When EtCpH adsorbed on Ni-terminated δ-Ni2Si(100) (axes b < a < c) (EtCpH: 1-ethylcyclopentadiene) is calculated with rev-vdW-DF2, the ΔE_ZPE,ads is 0.02 eV, the net QTAIM charge on the adsorbate is -0.19 e, the ΔΦ_ads at an area of 1.05 nm² per adsorbate is -0.75 eV and the top harmonic vibrational frequency of the adsorbed species is 3091 cm^-1.
We ran TASK on r2SCAN geometries on β-Ga2O3 (C2/m) with Ti on 8.33% of the Ga sites (3.2×10²¹ cm⁻³) (periodic array of neutral dopants, site beside 6 O, at the undoped r2SCAN lattice, no spin-orbit coupling) (remark: the same calculation in HSE06 missed its lab check; other states lie between the host-like edges) and found that its calculated ΔE_g on doping (host-like band edges) is 0.301 eV.
When an O atom (bonded to 2 In and 2 Zn; 3.27 Å from the defect) (the lower in coupling of 2 such) at an O vacancy holding one H (charge +1; as H on metal; the missing O was bonded to 3 In and 1 Zn; nearest metals In at 2.0 Å, In at 2.3 Å, In at 2.5 Å, Zn at 2.6 Å and Zn at 2.6 Å) in a-In-Zn-O (cation ratio In:Zn = 1:1) is calculated with LAK on r2SCAN geometries (remark: such values missed their lab check; a learned potential made the glass; the sign means little, as η is near 1), the C_Q(¹⁷O) is 1.67 MHz.
When H2O* → OH* + H* on the Sc/Si-terminated ScSi(010) surface (lattice constants c < a < b) is calculated with optB88-vdW//rev-vdW-DF2 (remark: the same calculation in rev-vdW-DF2 missed its lab check), the E_TS − E_IS, with the adsorbed reactant as initial state is 0.51 eV and the transition-state energy relative to the gas-phase reactant is -0.36 eV.
We ran r2SCAN+rVV10 on the reaction C2F3O2* → C2F3O* + O* at a full inhibitor layer of CF3COOH (bound by CF3COOH → C2O2F3* + ½ H2; 6.3 per nm²) on clean ruthenium (0001) surface (A = 1.57 nm² per cell) and found that its transition-state Bader charge of the reacting Ru atom is 0.25 e, its transition-state Bader charge of the reacting C atom is 0.94 e and its transition-state Bader charge of the reacting O atom is -0.86 e.
When a Zn atom (bonded to 4 O; 3.85 Å from the defect) at an O vacancy holding two H (charge 0; as two H on metals; the missing O was bonded to 1 In, 1 Ga and 1 Zn; nearest metals Ga at 2.2 Å, Zn at 2.2 Å, In at 2.3 Å, Zn at 3.3 Å and Zn at 3.5 Å) in amorphous InGaZnO_x (In/Ga/Zn molar ratio 1/3/6) is calculated with HSE06 on r2SCAN geometries (remark: such values missed their lab check; a learned potential made the glass), the QCC C_Q for Zn-67 is 24.5 MHz.
We ran PBEsol ΔSCF on HSE06 geometries on a Si atom (bonded to 1 F at 1.61 Å and 3 Si at 2.33 to 2.35 Å; bonded to the added F; 1.0 Å into the Si from the interface) at a Si dangling bond (backed by three Si, a model of the Pb1 centre) with added F (charge 0; 0.2 Å into the Si from the interface) in a stack of SiO2 on Si(001) (model 3) (remark: atoms' shifts narrowly missed their lab check; one small model of the interface; the frozen core made Si's shifts 12% too large in test molecules) and found that its Si 2p CLS vs. the same atom with the defect absent is 0.99 eV, its Si 2p initial-state shift referenced to the same atom without the defect is 0.91 eV and its Si 2p ΔBE, final-state part (with defect minus without, same atom) is 0.08 eV.
When cluster of 6 Ir atoms on Ta(110) (no reaction with the surface) is calculated with GGA-PBEsol (remark: the same calculation in r2SCAN+rVV10 missed its lab check), the energy of the heaped or upright form less the flat-lying form is 2.99 eV.